Within vdW-DF2, Mg2NbIn (P4/mmm) is found to have a density of states within about 0.4 eV of the Fermi level of 0.440 states/eV per atom.